a-InGaZnO$_4$ (cooling rate 3 K/ps), Zn atom (bonded to 4 O; 2.68 Å from the defect) at an O vacancy (charge +2; the missing O was bonded to 2 Ga and 1 Zn; nearest metals Ga at 1.9 Å, Ga at 2.0 Å, Zn at 2.7 Å, Zn at 2.8 Å and Zn at 3.2 Å)
functional: r2SCAN
remark: not checked against measurements; a learned potential made the glass; without the cell's charged background, about 0.2 eV higher per unit of positive charge; with the core hole its sign may differ
initial-state ΔBE(Zn 1s) vs. the Zn mean in the defect-free film: -0.06 eV
ΔE$_B$(Zn 1s, initial state) with respect to the same site in the defect-free cell: 0.31 eV